Calculated properties

r2SCAN+SOC predicts that a (010)-oriented Zr2TiN2 surface (C2/m) (9.2 Å film) (remark: doubtful: it includes the strain energy of another functional's geometry) has a surface formation energy of 1.70 J/m².
optB88-vdW predicts that HfW2C2 (R-3m) has an average DOS within approximately ±0.4 eV of the Fermi level of 0.424 states/eV per atom.
HSEsol predicts that CuAgZnSiSe2Te2 (C2) has a mean atomic volume of 24.7 Å^3/atom.
HSE06 predicts that LiBeN (P2_1/c) has a calculated VBM–CBM gap of 3.92 eV.
HSE06 gives a neutral oxygen vacancy (V_O) (site 5 of 6) in Zn3InFeO6 (R3m) (33-atom cell, from the pure elements) (remark: not the ground state; doubtful: it includes the strain energy of another functional's geometry) a formation energy E_f of 4.20 eV.
MS-PBEl predicts that Cs2TeO2F4 (C2/m) has a conduction-band effective mass of 0.91 m_e.
rVV10 predicts that a neutral platinum-on-sulfur antisite (Pt_S) (site 5 of 8) in PtTiNb2S8 (P3m1) (36-atom cell) has an average DOS within approximately ±0.4 eV of the Fermi level of 0.430 states/eV per atom.
HSE03 gives a (10-10) film of Rb2LiCrI6 (about 14 Å thick (on the ordered crystal's own axes), with Cl for the outermost I) an ionization potential of 5.63 eV.